Simulation summary

a-HfO2 (6.7 OH/nm²), reaction [C4H9S]* + ZnEt2 → Et* + [C4H9S]ZnEt (ZnEt2 = diethylzinc) at a full inhibitor layer of butanethiol (bound by BuSH + OH* → C4H9S* + H2O; 3.3 per nm²), less one molecule per cell,, lateral cell area: 1.19 nm² / rev-vdW-DF2//r2SCAN+rVV10 (remark: not checked against measurements; one patch of a glass that a learned potential made) / transition-state energy referenced to the reactants at infinite separation: 0.40 eV / activation barrier from the adsorbed state: 0.95 eV / reaction energy to the adsorbed products, relative to the separated reactants: 0.34 eV / overall energy change of reaction from isolated reactants to isolated products: 1.76 eV
Si0.5Ge0.5(100), with OH on each dimer's Si and H on its Ge, on alternate sides of the row, reaction O-H* + MoF6 → O-MoF5* + HF, 1.22 nm² cell, gas at 10 Pa / transition-state theory on HSE06-D3(BJ)//r2SCAN+rVV10 (remark: r2SCAN+rVV10 missed its lab check on sticking probabilities; one random arrangement of the alloy) / log10 of the reaction probability at 250 °C: -0.9
clean TiN (100) facet, reaction [C5H7O2]* + TiCl4 → Cl* + [C5H7O2]TiCl3* at a full inhibitor layer of acetylacetone (enol) (bound by Hacac → C5H7O2* + ½ H2; 3.4 per nm²), less one molecule per cell,, lateral cell area: 1.78 nm² / rev-vdW-DF2//r2SCAN+rVV10 (remark: not checked against measurements; from a constrained structure, not a true saddle; the top may be a constrained point on the way into the layer) / transition-state energy referenced to the reactants at infinite separation: -0.24 eV
model of the native oxide film on cobalt, wurtzite CoO(0001) with bridging OH at a surface density of 5.7 nm⁻², reaction Ru(tmm)(CO)3 → Ru(tmm)(CO)2* + CO (Ru(tmm)(CO)3 = tricarbonyl(trimethylenemethane)ruthenium) at a full inhibitor layer of butanethiol (bound by BuSH + OH* → C4H9S* + H2O; 5.7 per nm²), less one molecule per cell,, lateral cell area: 1.40 nm² / optB88-vdW//r2SCAN+rVV10 (remark: not checked against measurements; a higher saddle may lie on the way; this method nearly closes the oxide's gap) / transition-state energy referenced to the reactants at infinite separation: 2.67 eV / activation barrier from the adsorbed state: 3.33 eV / change in transition-state energy on inhibition, inhibited minus uninhibited, most favourable site on each surface: 2.04 eV
Ru(0001), with a quarter layer of O in hcp hollows (2×2), tetrakis(dimethylamido)hafnium adsorbed on a full inhibitor layer of aniline (bound by aniline → C6H6N* + ½ H2; 4.0 per nm²), 1.76 nm² cell / r2SCAN+rVV10 (remark: not checked against measurements) / E_ads of the molecule (negative = bound): -0.72 eV
clean Rh(111) surface, reaction Ru(EtCp)2 → C14H17Ru* + H* (by C-H scission; Ru(EtCp)2 = bis(ethylcyclopentadienyl)ruthenium) at a full inhibitor layer of aniline (bound by aniline → C6H6N* + ½ H2; 3.0 per nm²), less one molecule per cell,, lateral cell area: 0.99 nm² / optB88-vdW//r2SCAN+rVV10 (remark: not checked against measurements; its electronic state is in doubt; r2SCAN+rVV10's magnetism here may be an artefact) / transition-state energy referenced to the reactants at infinite separation: -0.64 eV / activation barrier from the adsorbed state: 0.59 eV / change in transition-state energy on inhibition, inhibited minus uninhibited, most favourable site on each surface: 0.73 eV / reaction energy to the adsorbed products, relative to the separated reactants: -1.13 eV
hydroxylated m-ZrO2(-111) with 4.5 bridging OH/nm², (benzene)(1,3-cyclohexadiene)ruthenium adsorbed, lateral cell area: 1.33 nm² / transition-state theory on HSE06-D3(BJ)//r2SCAN+rVV10 (remark: not checked against measurements) / molecular desorption activation energy from the local Arrhenius slope at 250 °C: 1.08 eV / log10[k_des,mol (s⁻¹)] at 150 °C: 5.2 / log10[k_des,mol (s⁻¹)] at 250 °C: 7.7 / log10[k_des,mol (s⁻¹)] at 350 °C: 9.3 / log10[k_des,mol (s⁻¹)] at 450 °C: 10.5
hydroxylated hexagonal La2O3(0001), with 10.0 OH per nm², reaction O-H* + Hf(NMe2)4 → O-Hf(NMe2)3* + HNMe2 (Hf(NMe2)4 = tetrakis(dimethylamido)hafnium) at a full inhibitor layer of butanethiol (bound by BuSH + OH* → C4H9S* + H2O; 5.8 per nm²), 1.20 nm² cell / optB88-vdW//r2SCAN+rVV10 (remark: not checked against measurements; from a constrained structure, not a true saddle; the slab has a lower form; the surface has many forms, and lower ones may exist) / transition-state energy referenced to the reactants at infinite separation: 10.93 eV / activation barrier from the adsorbed state: 11.79 eV / change in transition-state energy on inhibition, inhibited minus uninhibited, most favourable site on each surface: 12.53 eV
silicon (100)-(2×1) surface in which every dimer carries one NH2 group and one hydrogen atom (NH2 always on the same side of the row), MoOCl4 adsorbed, lateral cell area: 1.18 nm² / transition-state theory on r2SCAN+rVV10 (remark: not checked against measurements; an electron probably moves on adsorption) / molecular desorption activation energy from the local Arrhenius slope at 250 °C: 1.40 eV / log10 of the attempt frequency for molecular desorption in s⁻¹ at 250 °C: 17.2 / log10[k_des,mol (s⁻¹)] at 150 °C: 0.5 / log10[k_des,mol (s⁻¹)] at 250 °C: 3.7 / log10[k_des,mol (s⁻¹)] at 350 °C: 5.9 / log10[k_des,mol (s⁻¹)] at 450 °C: 7.4
clean Cu(111) surface, (cyclopentadienyl)trimethoxohafnium adsorbed on a full inhibitor layer of acetic acid (bound by AcOH → C2H3O2* + ½ H2; 6.7 per nm²), lateral cell area: 1.48 nm² / transition-state theory on optB88-vdW//r2SCAN+rVV10 (remark: not checked against measurements; with estimated vibrations) / log10[k_des,mol (s⁻¹)] at 150 °C: 12.3
amorphous Si3N4 with 4.3 NH2 and 4.3 NH per nm², reaction N-H* + MoCp2H2 → N-MoH(C5H5)2* + H2 (MoCp2H2 = bis(cyclopentadienyl)dihydridomolybdenum) at a full inhibitor layer of acetic acid (bound by AcOH + NH2* → C2H3O2* + NH3; 4.3 per nm²), less one molecule per cell,, 1.16 nm² cell, gas at 10 Pa / transition-state theory on HSE06-D3(BJ)//r2SCAN+rVV10 (remark: not checked against measurements; a structure isn't fully relaxed; from a constrained structure, not a true saddle; its edge-sharing tetrahedra may be unusually reactive; one patch of a glass that a learned potential made; the slab has a lower form; with estimated vibrations) / log10 of the site-normalised net rate (s⁻¹) at 150 °C, parallel reactions not considered: -32.3 / log10 of the site-normalised net rate (s⁻¹) at 250 °C, parallel reactions not considered: -26.4 / log10 of the site-normalised net rate (s⁻¹) at 350 °C, parallel reactions not considered: -22.4
clean W(110) surface, inhibitor layer of pinacolborane (bound by HBpin → BC6H12O2* + ½ H2), lateral cell area: 1.48 nm² / RPBE//r2SCAN+rVV10 (remark: r2SCAN+rVV10 missed its lab check on layers' densities and losses) / incremental reaction energy per molecule from 0 to 0.7 molecules per nm²: 0.11 eV
clean Mo(110) surface, reaction [C8H17O3P]H* + MoCl5 → [C8H17O3P]MoCl4* + HCl at a full inhibitor layer of octylphosphonic acid (bound by OctPO3H2 → PC8H18O3* + ½ H2; 5.9 per nm²), 10 Pa gas pressure, 1.54 nm² cell / transition-state theory on rev-vdW-DF2//r2SCAN+rVV10 (remark: not checked against measurements; from a constrained structure, not a true saddle; the adsorbed precursor is ionized, so this holds only at about one per cell; with estimated vibrations) / Arrhenius activation energy of the reaction from the adsorbed state at 400 °C: 8.11 eV / log k (base 10, k in s⁻¹) for the surface reaction from the adsorbed state at 400 °C: -48.7
amorphous Al2O3 with 7.2 OH per nm², carrying the product of O-H* + CoCp2 → O-Co(C5H5)* + CpH, H2 adsorbed, 1.11 nm² cell / HSE06-D3(BJ)//r2SCAN+rVV10 (remark: not checked against measurements; includes a rearrangement of the surface; its electronic state is in doubt; one patch of a glass that a learned potential made; the precursor's own reaction is doubtful; the slab has a lower form) / E_ads of the molecule (negative = bound): 0.00 eV
model native oxide of Mo: a-MoO3, 4.1 OH nm⁻², H2O adsorbed on a full inhibitor layer of 3-hexyne (bound by hexyne + H* → C6H11*; 2.7 per nm²), lateral cell area: 1.46 nm² / r2SCAN+rVV10 (remark: this method missed its lab check on layers' densities and losses; one patch of a glass that a learned potential made) / E_ads of the molecule (negative = bound): -0.97 eV
dried amorphous SiO2 surface exposing strained Si sites (free OH density 1.4 nm⁻²), HfCl4 adsorbed, lateral cell area: 1.45 nm² / transition-state theory on rev-vdW-DF2//r2SCAN+rVV10 (remark: not checked against measurements; one patch of a glass that a learned potential made; the slab has a lower form) / molecular desorption activation energy from the local Arrhenius slope at 250 °C: 0.89 eV / log10[k_des,mol (s⁻¹)] at 150 °C: 6.5 / log10[k_des,mol (s⁻¹)] at 250 °C: 8.6 / log10[k_des,mol (s⁻¹)] at 350 °C: 9.9 / log10[k_des,mol (s⁻¹)] at 450 °C: 10.9
hydroxylated wurtzite ZnO(0001), with 5.6 bridging OH per nm², reaction O-H* + RuCp2 → O-Ru(C5H5)* + CpH (RuCp2 = bis(cyclopentadienyl)ruthenium), 1.08 nm² cell / rev-vdW-DF2//r2SCAN+rVV10 (remark: not checked against measurements; the polar slab has an unscreened field) / reaction energy to the adsorbed products, relative to the separated reactants: 0.68 eV / overall energy change of reaction from isolated reactants to isolated products: 1.43 eV / gaseous product desorption energy: 0.75 eV
clean Ir(111) surface, MoCl5 adsorbed on a full inhibitor layer of aniline (bound by aniline → aniline*; 1.3 per nm²), lateral cell area: 1.59 nm² / rev-vdW-DF2//r2SCAN+rVV10 (remark: not checked against measurements) / E_ads of the molecule (negative = bound): -3.72 eV
bare Co(0001), reaction [C5H14NSi]* + CoCp(CO)2 → C5H5* + [C5H14NSi]Co(CO)2* (CoCp(CO)2 = dicarbonyl(cyclopentadienyl)cobalt) at a full inhibitor layer of (dimethylamino)trimethylsilane (bound by SiMe3(NMe2) → SiC5H14N* + ½ H2; 2.0 per nm²), less one molecule per cell,, 1.47 nm² cell / optB88-vdW//r2SCAN+rVV10 (remark: not checked against measurements; from a constrained structure, not a true saddle) / transition-state energy referenced to the reactants at infinite separation: -0.09 eV / activation barrier from the adsorbed state: 2.63 eV
clean NiAl (110) facet, reaction Hf(MeCp)2Me(OMe) → Hf(MeCp)2(OMe)* + Me* (Hf(MeCp)2Me(OMe) = methoxo(methyl)bis(methylcyclopentadienyl)hafnium), lateral cell area: 0.92 nm² / r2SCAN+rVV10 (remark: this method missed its lab check on barriers) / activation barrier from the adsorbed state: 1.25 eV / transition-state energy referenced to the reactants at infinite separation: 0.08 eV
bare β-Mo2N(001), reaction MoO2Cl2 → MoO2Cl* + Cl*, lateral cell area: 1.44 nm² / r2SCAN+rVV10 (remark: not checked against measurements; its electronic state is in doubt; r2SCAN+rVV10's magnetism here may be an artefact; the slab has a lower form) / reaction energy to the adsorbed products, relative to the separated reactants: -5.44 eV
disordered RuO2 layer on Ru(0001), with 3.8 OH per nm² (a model of ruthenium's native oxide), reaction O-H* + Ru(EtCp)2 → O-Ru(EtCp)* + EtCpH (Ru(EtCp)2 = bis(ethylcyclopentadienyl)ruthenium) at a full inhibitor layer of bis(dimethylamino)dimethylsilane (bound by SiMe2(NMe2)2 + H* → SiC4H12N* + C2H7N; 1.9 per nm²), less one molecule per cell,, 1.57 nm² cell, gas at 10 Pa / transition-state theory on r2SCAN+rVV10 (remark: not checked against measurements; its electronic state is in doubt; one patch of a glass that a learned potential made; with estimated vibrations) / log10 of the site-normalised net rate (s⁻¹) at 150 °C, parallel reactions not considered: -8.9 / log10 of the site-normalised net rate (s⁻¹) at 250 °C, parallel reactions not considered: -7.5 / log10 of the site-normalised net rate (s⁻¹) at 350 °C, parallel reactions not considered: -6.6
native oxide of tungsten, modeled as amorphous WO3 with 4.1 OH per nm², MoCl5 adsorbed on a full inhibitor layer of acetic acid (bound by AcOH + OH* → C2H3O2* + H2O; 3.4 per nm²), less one molecule per cell,, 10 Pa gas pressure, 1.46 nm² cell / transition-state theory on HSE06-D3(BJ)//r2SCAN+rVV10 (remark: not checked against measurements; one patch of a glass that a learned potential made; with estimated vibrations) / log10 of the equilibrium fractional coverage by the intact molecule at 400 °C, ignoring reactions: -4.8
AlN(0001) (3 NH2 + 1 NH3 on every four surface Al atoms) with the surface product of N-H* + MoOCl4 → N-MoOCl3* + HCl, reaction MoOCl3* + H2 → MoHCl3(OH)*, 10 Pa gas pressure, 1.00 nm² cell / transition-state theory on rev-vdW-DF2//r2SCAN+rVV10 (remark: not checked against measurements; the polar slab has an unscreened field; the precursor's own reaction is doubtful; with estimated vibrations) / log k (base 10, k in s⁻¹) for the surface reaction from the adsorbed state at 250 °C: -7.3